{"formula": "Mg4TiSiO8", "sg": "P3m1", "xc": "HSEsol", "calculated direct gap Eg,dir [eV]": 6.224}
{"formula": "TiHfCN", "sg": "P4/mmm", "case": "+2% biaxial strain in the (001) plane, other dimensions held", "xc": "DFT (PBE)", "remark": "without LO-TO splitting", "maximum zone-center phonon frequency (no LO-TO splitting) [cm-1]": 604}
{"formula": "Ti2VTa2C5", "sg": "R-3m", "case": "+3% biaxial strain in the (0001) plane", "xc": "DFT (PBEsol)", "density of states within about 0.2 eV of the Fermi energy [states/eV per atom]": 0.399}
{"formula": "orthorhombic Al8P3As5", "sg": "Amm2, No. 38", "xc": "r2SCAN meta-GGA", "directional harmonic mean hole mass ⟨1/mh*⟩⁻¹ [m0]": 0.332}